Calculations on a thin film exposing the (001) face of Ba₂CoN₂ (about 13 Å thick (on the ordered crystal's own axes), with O for the outermost N) with DFT-r2SCAN (remark: doubtful: the run may have ended in a false, metastable or unconverged electronic or spin state) yield an electron work function of 1.7 eV.

Calculations on the Mo_Nb defect in NbVO₅ (Pmn2₁, #31) (25% Mo) with DFT-PBEsol yield a total spin magnetic moment of the cell of 0.934 Bohr magnetons.

Calculations on a (010) film of Ba3IrO6 (about 12 Å thick (on the ordered crystal's own axes), with Se for the outermost O) with DFT-PBEsol yield a ⟨dNN⟩ of 2.181 Å, a separation of the outermost nuclei along the surface normal of 13.23 Å and a nearest-neighbor distance between a substituted site and the rest of the film of 2.500 Å.

Calculations on a (101) film of Ta2Al (about 10 Å thick, with B for the outermost Al) with v2-sregTM yield a computed bandgap of 0.0 eV.

With DFT-r2SCAN, we obtain for the Bi_Sb defect (site 4 of 4) in Ga₃Al₅As₄Sb₄ (R3m, #160) (1 in 12) a computed energy gap between occupied and unoccupied states of 0.159 eV.

With HSEsol, we obtain for Se substituting for P in K3BP2 (C2/c) (1 in 8) a computed widest band gap in the vicinity of the Fermi level of 1.145 eV, a computed energy gap between occupied and unoccupied states of 0.851 eV, a total spin magnetic moment of the cell of 1 Bohr magnetons and a maximum site-projected spin moment of 0.210 Bohr magnetons.

With DFT-HSE06, we obtain for a (110)-oriented surface of TiPt₂Zn₂ (C2/m, #12) (9.8 Å film) an electron work function of 4.9 eV.

Calculations on a (101)-oriented surface of Ti₂VGe₂ (P4/mbm, #127) (9.3 Å film) with DFT-HSE06 yield a computed bandgap of 0.0 eV.

With DFT-r2SCAN, we obtain for the (110) surface of Y2ZnAl (P4/mmm) (7.5 Å film) an electron work function of 3.7 eV.

Calculations on SmAg₂Si₂ (Fmmm, #69) with DFT-r2SCAN yield an electronic DOS in a window of about ±0.4 eV centered on the Fermi energy of 0.841 states/eV per atom and a maximum site-projected spin moment of 5.597 Bohr magnetons.

Calculations on a (110)-oriented surface of HfTiMoNi (F4̄3m, #216) (6.6 Å film) with DFT-PBEsol yield a surface energy γ of 2.4 J m⁻².

Calculations on a neutral Fe vacancy in Ta5Mo4Fe (P4/mmm) (40-atom cell) with r2SCAN+rVV10 yield an electronic DOS in a window of about ±0.4 eV centered on the Fermi energy of 0.706 states/eV per atom, a spin polarization ratio near the Fermi energy of 0.88 % and a maximum site-projected spin moment of 1.815 Bohr magnetons.

Calculations on the F_O defect (site 8 of 9) in La₄Y₂O₉ (P1, #1) (1 in 18) with DFT-HSE06 yield a unit cell dimension a of 3.752 Å, a b of 6.181 Å, a unit cell dimension c of 10.31 Å, a mean distance between the dopant and its 4 nearest neighbours of 2.496 Å and a lattice volume change on a per-atom basis of 1.888 %.

Calculations on a neutral O vacancy (4-fold site) in BaFeS2O8 (P-3) (36-atom cell) with DFT-r2SCAN yield a total spin magnetic moment of the cell of 12 Bohr magnetons and a maximum site-projected spin moment of 3.548 Bohr magnetons.

With PET-OMAD-S+D3(BJ) (machine-learned potential), we obtain for a (010)-oriented surface of CsTlCu₂Cl₄ (I222, #23) (11.9 Å film) a surface energy γ of 0.2 J m⁻².

With DFT-r2SCAN, we obtain for CaAgNi₄ (I4̄m2, #119) a bulk modulus B0 of 132 GPa.

Calculations on a (112̄0)-oriented surface of RuNiCu₂ (R3m, #160) (7.7 Å film) with HSE03 (remark: doubtful: it includes the strain energy of another functional's geometry) yield a surface energy γ of 2.1 J m⁻².

With PET-OMat-S (machine-learned potential), we obtain for a (110)-oriented surface of CsCl-type TmCd (Pm3̄m, #221) (5.2 Å film) a surface energy γ of 0.9 J m⁻².

With vdW-DF3-opt2, we obtain for a (100)-oriented surface of LaRhPdGa₂ (P4/nmm, #129) (4.3 Å film) (remark: doubtful: it includes the strain energy of another functional's geometry) a surface energy γ of 1.3 J m⁻².

Calculations on SmScGe (I4/mmm, #139) with MACE-MPA-0 (machine-learned potential) yield a heat of formation of -0.7 eV/atom.

With DFT-PBEsol, we obtain for Co₃CuAl₂ (P4mm, #99) a minimum optical phonon frequency ω_min at the Γ point (imaginary modes negative) of 140.2 cm-1.

Calculations on a neutral Ni vacancy (site 4 of 4) in TiMoNi4Si9 (Cm) (45-atom cell, from the pure elements) with DFT (LDA) (remark: doubtful: it includes the strain energy of another functional's geometry) yield a formation energy of 2.4 eV.

Calculations on the Ir_Ru defect in Nb₂RuCo₃ (P6₃/mmc, #194) (1 in 6) with DFT-r2SCAN yield a unit cell dimension a of 4.763 Å, a unit cell dimension c of 8.269 Å, a mean distance between the dopant and its 6 nearest neighbours of 2.512 Å and a lattice volume change on a per-atom basis of 0.256 %.

With DFT-r2SCAN, we obtain for La₆CO₅ (C2/m, #12) a unit cell dimension a of 6.379 Å, a b of 11.06 Å, a unit cell dimension c of 6.394 Å, a ρ of 7.231 g/cm³, a ⟨dNN⟩ of 2.583 Å and a lattice angle β of the conventional cell of 109.6 deg.